First-principles data

RPBE//rev-vdW-DF2 gives the reaction Al(C₂H₅)₂* + RuF₅* → Al(C₂H₅)₂F* + RuF₄* on the Al-terminated RuAl(100) surface (remark: a lower minimum lies just before the saddle) an activation energy Ea (reference: reactants adsorbed separately) of 0.38 eV.
r²SCAN ΔSCF on HSE06 geometries gives a Si atom (bonded to 1 H at 1.48 Å, 1 O at 1.75 Å and 2 Si at 2.29 to 2.33 Å; bonded to the added H; 1.8 Å into the Si from the interface) at a regular Si-Si bond with added H (charge +1; 1.1 Å into the Si from the interface) in a stack of (001)Si/SiO₂ structure (model no. 3) (remark: atoms' shifts narrowly missed their lab check; one small model of the interface; the named bond stays whole, and another breaks; the frozen core made Si's shifts 12% too large in test molecules) an EB(Si 2p, with defect) − EB(Si 2p, same atom without defect) of 0.87 eV.
detailed balance with unit sticking on optB88-vdW//rev-vdW-DF2 predicts that Al(N(CH₃)₂)2Br/Al₃Ta(110) (Al-terminated) (remark: the same calculation in rev-vdW-DF2 missed its lab check on binding energies) has a log10 of the thermal desorption rate constant k_des in s⁻¹ at 200 °C of -13.0, a log10 of the thermal desorption rate constant k_des in s⁻¹ at 300 °C of -7.2 and a log10 of the thermal desorption rate constant k_des in s⁻¹ at 400 °C of -3.3.
B2GP-PLYP-D3(BJ)//ωB97X-D3(BJ) gives the gas-phase dissociative ionization e⁻ + MoOCl4 → MoCl4 + O⁺ + 2 e⁻ (remark: not checked against measurements) an Eth (thermochemical, 0 K) of 18.72 eV.
LC-ωPBE-D3(BJ)/SMD//B3LYP-D4 gives the aqueous cleavage of the Si-O bond of SiF2-O in the ring SiF2O(SiH2O) (a cluster model of strained SiO2) by water (microsolvated by 3 additional waters, in pure water, associative channel) (remark: this method missed its lab check; the change with temperature is unreliable; rough, as its top isn't a saddle) a log10 of the per-bond transition state theory rate in s⁻¹ at 80 °C in pure H2O of 8.0 and a log10 of the per-bond transition state theory rate in s⁻¹ at 160 °C in pure H2O of 7.6.
optB88-vdW//rev-vdW-DF2 gives H loss from CH₃CH* to give CH₃C* and H* on Si-terminated C49-TiSi₂(021) (a axis shortest, b axis longest) (remark: the same calculation in rev-vdW-DF2 missed its lab check) an ETS − EIS, with the adsorbed reactant as initial state of 0.73 eV.
r²SCAN + T-matrix gives an interstitial boron atom in beta-Si₃N₄ in No. 176 (charge state +1) (remark: not checked against measurements; the defect's scattering is probably a little low; a weak resonance can come from the cell's size; this method makes the pure crystal's conductivity far too high) a ν_res for phonon scattering of 5.2 THz.
r2SCAN predicts that LiIrAl₂ in No. 225 (at the r2SCAN equilibrium geometry) has an average Fermi velocity of 9.07 ×10⁵ m/s.